Relaxed structures from a DFT study of the reaction MoF5* → MoF4* + F* on Mo(110) precovered with 10.7 F per nm²

They can include metastable forms and reference structures, such as a clean host or a free molecule. Learned potentials proposed many of the starting structures, and made any amorphous part.

A slab (F12Mo64), relaxed in rev-vdW-DF2 with the first 32 atoms held:
76
Lattice="10.9074 0 0 -3.6358 10.2836 0 0 0 25" pbc="T T F"
Mo 0 0 6
Mo 2.727 0 6
Mo 5.454 0 6
Mo 8.181 0 6
Mo -0.909 2.571 6
Mo 1.818 2.571 6
Mo 4.545 2.571 6
Mo 7.272 2.571 6
Mo -1.818 5.142 6
Mo 0.909 5.142 6
Mo 3.636 5.142 6
Mo 6.363 5.142 6
Mo -2.727 7.713 6
Mo 0 7.713 6
Mo 2.727 7.713 6
Mo 5.454 7.713 6
Mo 0.909 1.285 8.226
Mo 3.636 1.285 8.226
Mo 6.363 1.285 8.226
Mo 9.089 1.285 8.226
Mo 0 3.856 8.226
Mo 2.727 3.856 8.226
Mo 5.454 3.856 8.226
Mo 8.181 3.856 8.226
Mo -0.909 6.427 8.226
Mo 1.818 6.427 8.226
Mo 4.545 6.427 8.226
Mo 7.272 6.427 8.226
Mo -1.818 8.998 8.226
Mo 0.909 8.998 8.226
Mo 3.636 8.998 8.226
Mo 6.363 8.998 8.226
Mo -0.005 0.015 10.44
Mo 2.705 0.013 10.413
Mo 5.438 0.007 10.426
Mo 8.181 0.017 10.434
Mo -1.8 5.147 10.421
Mo 0.922 5.146 10.438
Mo 6.38 5.15 10.415
Mo 3.658 5.157 10.445
Mo -2.718 7.714 10.421
Mo 1.837 2.557 10.541
Mo 4.568 2.553 10.54
Mo 0.028 7.681 10.457
Mo 2.754 7.693 10.505
Mo 5.451 7.727 10.463
Mo -0.895 2.567 10.56
Mo 7.28 2.56 10.561
Mo 7.373 6.385 12.532
Mo -1.873 8.947 12.518
Mo 0.816 9.038 12.506
Mo -0.035 3.895 12.603
Mo 2.69 3.902 12.612
Mo -0.877 6.468 12.605
Mo 6.352 8.934 12.57
Mo 3.577 9.046 12.599
Mo 9.12 1.12 12.749
Mo 5.438 3.986 12.688
Mo 8.182 4.001 12.71
Mo 1.866 6.306 12.746
Mo 4.677 6.306 12.712
Mo 3.659 1.043 12.799
Mo 0.91 1.091 12.807
Mo 6.426 1.103 12.766
F 2.074 8.283 14.009
F 1.299 3.22 14.066
F 4.02 3.335 14.107
F 4.889 8.252 14.062
F 6.762 3.488 14.196
F 9.526 3.631 14.226
F 5.103 1.036 14.347
F 7.821 1.139 14.349
F 3.333 6.051 14.296
F 0.376 6.168 14.268
F 2.325 0.905 14.374
F 10.473 1.112 14.366
